First-principles data

We ran DFT-r2SCAN on the (1 1 0) orthorhombic NiGe surface (space group #62) (4.3 Å film) and found that its density of electronic states g(E) within roughly 0.2 eV on either side of the Fermi level is 0.700 states/eV per atom.
We ran DFT-r2SCAN on the (110) surface of ZnSn4 (space group Ccce) (11.3 Å film) and found that its density of electronic states g(E) within roughly 0.2 eV on either side of the Fermi level is 0.368 states/eV per atom.
When the (1 0 0) PdZn3 surface (space group #139) (9.2 Å film) is calculated with DFT-HSE06, the density of electronic states g(E) within roughly 0.2 eV on either side of the Fermi level is 0.271 states/eV per atom.
When the (110) surface of TaWSi4 (space group P4/mmm) (11.4 Å film) is calculated with MS0, the density of electronic states g(E) within roughly 0.2 eV on either side of the Fermi level is 0.523 states/eV per atom.
When the (0 1 0) MoRuGe4 surface (space group #11) (7.0 Å film) is calculated with DFT-PBEsol, the density of electronic states g(E) within roughly 0.2 eV on either side of the Fermi level is 0.411 states/eV per atom.
When the (10-10) PdNi5 surface (space group #189) (3.8 Å film) is calculated with HSE12s, the density of electronic states g(E) within roughly 0.2 eV on either side of the Fermi level is 0.223 states/eV per atom, the spin polarization near E_F is 8.68 % and the largest local magnetic moment (spin contribution) is 1.047 μ_B.
When the (1 0 0) HfNbAg surface (space group #129) (5.1 Å film) is calculated with HSEsol, the density of electronic states g(E) within roughly 0.2 eV on either side of the Fermi level is 0.683 states/eV per atom.
We ran HSE12s on the (1 0 0) Ti2TaNi2Al5 surface (space group #127) (4.3 Å film) and found that its density of electronic states g(E) within roughly 0.2 eV on either side of the Fermi level is 0.474 states/eV per atom.
When Mg6MnGa2 (space group #189) is calculated with DFT-r2SCAN (remark: not the ground state), the density of electronic states g(E) within roughly 0.2 eV on either side of the Fermi level is 0.475 states/eV per atom, the spin polarization near E_F is -28.18 % and the largest local magnetic moment (spin contribution) is 4.128 μ_B.
We ran DFT-HSE06 on the (1 0 0) VO surface (space group #129) (12.6 Å film) and found that its density of electronic states g(E) within roughly 0.2 eV on either side of the Fermi level is 0.216 states/eV per atom.
When a slab cut parallel to the (110) plane of WRu2Si (about 8 Å thick (on the ordered crystal's own axes), with Ni for the outermost Ru) is calculated with DFT-HSE06 (remark: doubtful), the density of electronic states g(E) within roughly 0.2 eV on either side of the Fermi level is 0.397 states/eV per atom.
We ran r2SCAN+SOC on the (1 0 0) CaYZn4 surface (space group #71) (4.4 Å film) and found that its density of electronic states g(E) within roughly 0.2 eV on either side of the Fermi level is 0.915 states/eV per atom.
When a slab cut parallel to the (001) plane of Ti4Nb2Mo (about 12 Å thick ({11-20} on the underlying hexagonal axes), with V for the outermost Nb) is calculated with DFT-r2SCAN, the density of electronic states g(E) within roughly 0.2 eV on either side of the Fermi level is 1.431 states/eV per atom.
When UBC (space group #63) is calculated with SG4, the density of electronic states g(E) within roughly 0.2 eV on either side of the Fermi level is 1.164 states/eV per atom.
When a (11-20) film of Pt2Ag (about 12 Å thick ({110} on the underlying cubic axes), with Au for the outermost Ag) is calculated with DFT-HSE06, the density of electronic states g(E) within roughly 0.2 eV on either side of the Fermi level is 0.715 states/eV per atom.
We ran BEEF-vdW on the (101) surface of Fe2Si (space group P4/mmm) (10.5 Å film) and found that its density of electronic states g(E) within roughly 0.2 eV on either side of the Fermi level is 0.709 states/eV per atom, its spin polarization near E_F is -12.49 % and its largest local magnetic moment (spin contribution) is 2.637 μ_B.
When the (1 0 0) NbWMo2 surface (space group #71) (11.1 Å film) is calculated with DFT-PBEsol, the density of electronic states g(E) within roughly 0.2 eV on either side of the Fermi level is 0.958 states/eV per atom.
We ran DFT-HSE06 on MoCr (space group #221) and found that its density of electronic states g(E) within roughly 0.2 eV on either side of the Fermi level is 0.289 states/eV per atom and its mean Fermi velocity ⟨v_F⟩ is 7.198 10⁵ m/s.
We ran DFT-r2SCAN on the (10-10) Ti3Ir2NiGa3 surface (space group #189) (18.4 Å film) and found that its density of electronic states g(E) within roughly 0.2 eV on either side of the Fermi level is 0.497 states/eV per atom.
We ran BEEF-vdW on a slab cut parallel to the (010) plane of Sc3RhGaAl2Sn2 (about 12 Å thick ({10-10} on the underlying hexagonal axes), with Hf for the outermost Sc) and found that its density of electronic states g(E) within roughly 0.2 eV on either side of the Fermi level is 0.328 states/eV per atom.
When the (0 0 1) Sr4RhPt surface (space group #15) (5.6 Å film) is calculated with DFT-r2SCAN, the density of electronic states g(E) within roughly 0.2 eV on either side of the Fermi level is 0.652 states/eV per atom.
We ran DFT-r2SCAN on the (0 0 1) Sc2InN surface (space group #63) (11.2 Å film) and found that its density of electronic states g(E) within roughly 0.2 eV on either side of the Fermi level is 0.552 states/eV per atom.
We ran MS-PBEl on the (010) surface of V4Cr3 (space group Cm) (5.8 Å film) and found that its density of electronic states g(E) within roughly 0.2 eV on either side of the Fermi level is 1.370 states/eV per atom.
When the (1 1 0) HgTl surface (space group #221) (5.3 Å film) is calculated with SG4, the density of electronic states g(E) within roughly 0.2 eV on either side of the Fermi level is 0.534 states/eV per atom.
We ran HSEsol on a slab cut parallel to the (110) plane of Hf4C3N (about 11 Å thick ({100} on the underlying cubic axes), with Ge for the outermost C) and found that its density of electronic states g(E) within roughly 0.2 eV on either side of the Fermi level is 0.236 states/eV per atom.
We ran HSEsol on a slab cut parallel to the (11-20) plane of CaCu2Al (about 10 Å thick, with Si for the outermost Al) and found that its density of electronic states g(E) within roughly 0.2 eV on either side of the Fermi level is 0.309 states/eV per atom.
When the (1 1 0) Sc2AgGa surface (space group #123) (4.7 Å film) is calculated with DFT-r2SCAN, the density of electronic states g(E) within roughly 0.2 eV on either side of the Fermi level is 0.937 states/eV per atom.
We ran AM05 on the (1 0 1) Ag4Cu surface (space group #129) (11.3 Å film) and found that its density of electronic states g(E) within roughly 0.2 eV on either side of the Fermi level is 0.264 states/eV per atom.
When the (1 1 0) Sr3Au4Cu2 surface (space group #12) (8.3 Å film) is calculated with DFT-r2SCAN, the density of electronic states g(E) within roughly 0.2 eV on either side of the Fermi level is 0.362 states/eV per atom.
When the (110) surface of Y5Bi4S (space group I4/m) (20.4 Å film) is calculated with SOGGA, the density of electronic states g(E) within roughly 0.2 eV on either side of the Fermi level is 0.301 states/eV per atom.
We ran OFR2 on NbMo2Se6 (space group #8) and found that its density of electronic states g(E) within roughly 0.2 eV on either side of the Fermi level is 0.411 states/eV per atom.
We ran DFT-PBEsol on the (11-20) surface of InAu2SbBi2 (space group R3m) (9.4 Å film) (remark: doubtful) and found that its density of electronic states g(E) within roughly 0.2 eV on either side of the Fermi level is 0.496 states/eV per atom.